Computed values

Formula	Space group	Case	Method	Remark	Result
boron nitride (BN)	#216	glide on (111) with slip vector 1/2[11̄0], shuffle set, 3% compressive strain normal to the slip plane, including work against the constant normal stress	PBEsol on r2SCAN geometries	not checked against measurements	γ_usf with in-plane atomic positions held fixed and relaxation along the plane normal 7843 mJ/m²
BCl₃ bound to hydroxylated α-Al₂O₃(0001), areal density of bridging OH 15.3/nm²	-	molecular adsorbate, areal density 0.73 nm⁻²	RPBE-D3//r2SCAN+rVV10	not checked against measurements; a bond of the surface opens	E_ads (negative for stable adsorption) -1.31 eV
a free-standing (101) film of 12 cation layers cut from polar orthorhombic (Pca21) ZrO2	-	polar axis c, with 1 × (F⁻ added on the positive face and O replaced by F on the negative face) per 37 Å² cell	r2SCAN+rVV10	not checked against measurements	polar displacement at the film center normalized to the bulk value (along the bulk polar direction) 106 %; magnitude of the cation off-centring relative to the anions, parallel to the surface, at the centre of the film 0.209 Å; out-of-plane cation displacement relative to the anions at the slab centre (towards the positive face) 0.225 Å
CH₂NH(a) → CH₂(a) + NH(a) at the Si-terminated Mo₃Si(110) surface	-	-	harmonic transition-state theory on rev-vdW-DF2	this method missed its lab check on barriers	log10 of the forward rate constant in s⁻¹ at 200 °C -0.6; log10 of the forward rate constant in s⁻¹ at 300 °C 1.9; log10 of the forward rate constant in s⁻¹ at 400 °C 3.6; log10 kb (s⁻¹ per site, unit coverages) at 300 °C -0.9; log10 of the reactive uptake coefficient per gas-surface collision at T = 300 °C -1.7
AlCTi₂	#194	Cu-for-Ti substitution	PBEsol on r2SCAN geometries	not checked against measurements	solution energy of Cu relative to bulk Cu and bulk Ti 3.29 eV
amorphous form of In₂O₃	-	In atom (bonded to 5 O; 4.00 Å from the defect) at an O vacancy (charge +2; the missing O was bonded to 3 In; nearest metals In at 2.5 Å, In at 2.9 Å, In at 3.2 Å, In at 3.6 Å and In at 3.8 Å)	r²SCAN	not checked against measurements; a learned potential made the glass; includes a lasting rearrangement of the glass; without the cell's charged background, about 0.2 eV higher per unit of positive charge; with the core hole its sign may differ	initial-state In 1s core-level binding energy shift relative to the In average in the defect-free film 0.27 eV; In 1s binding energy shift in the initial-state approximation, relative to the same atom without the defect 0.02 eV
a-HfO₂/ML-WSe₂	-	W atom (bonded to 6 Se at 2.51 to 2.53 Å; 3.2 Å into the monolayer WSe2 from the interface) in a stack	HSE06 ΔSCF on HSE06+D3(BJ) geometries	atoms' shifts narrowly missed their lab check; one small model of the interface	core-level W 4f binding-energy shift (relative to the mean line inside the monolayer WSe2) -0.01 eV
gas-phase ion-pair formation e⁻ + TeMe(SiH3) → Te(SiH3)⁻ + CH3⁺ + e⁻	-	-	CCSD(T)//ωB97X-D3(BJ)	not checked against measurements	0 K thermochemical limit for the reaction 9.60 eV